First-principles data

We ran rev-vdW-DF2 with spin-orbit coupling on a 5-layer stack of BN in Ab Ca Ab Ca Ac stacking (atomic planes listed from the bottom, A/B/C for anions and a/b/c for cations) (remark: not checked against measurements) and found that its VBM energy at 0.95 of the way from Γ to K, with the vacuum level above the slab set to zero is -6.040 eV, its fraction of the VBM probability density in layer 1 from the bottom is 0.00 %, its fraction of the VBM probability density in layer 2 from the bottom is 0.00 %, its fraction of the VBM probability density in layer 3 from the bottom is 0.00 %, its fraction of the VBM probability density in layer 4 from the bottom is 36 % and its fraction of the VBM probability density in layer 5 from the bottom is 63 %.
When a bilayer of α-In2Se3 (fourfold side up) on α-In2Se3 (fourfold side down) in AbBcA BaCcB stacking (under a vertical pressure of 8 GPa, sites lettered from the bottom, anions in capitals) is calculated with rev-vdW-DF2 with spin-orbit coupling (remark: not checked against measurements; rough, as the gap is nearly or fully closed; a layer's own planes slip at some shifts, so it may keep its form only by symmetry; the stacking is a saddle in r2SCAN+rVV10 once the layers' own planes may shear), the VBM energy at 0.46 of the way from Γ to K, with the vacuum level above the slab set to zero is -4.690 eV, the fraction of the VBM probability density in layer 1 from the bottom is 51 %, the fraction of the VBM probability density in layer 2 from the bottom is 49 %, the energy of the conduction band bottom at the zone centre with the top-side vacuum level set to zero is -4.717 eV, the layer-resolved CBM weight (layer 1, numbered bottom to top) is 49 % and the layer-resolved CBM weight (layer 2, numbered bottom to top) is 51 %.
We ran rev-vdW-DF2 on a pair of identically oriented InSe monolayers stacked as AbbA BccB (anion sites in capitals, lowest plane first, at a biaxial strain of +1%) (remark: not checked against measurements) and found that its VB edge position relative to E_vac on the upper side is -5.801 eV and its CBM vs. vacuum (top surface) is -5.001 eV.
When a 5-layer stack of MoS2 in AbA CaC AbA BcB CbC stacking (sites lettered from the bottom, anions in capitals) is calculated with optB86b-vdW (remark: not checked against measurements), the VB edge position relative to E_vac on the upper side is -5.547 eV and the CBM vs. vacuum (top surface) is -4.583 eV.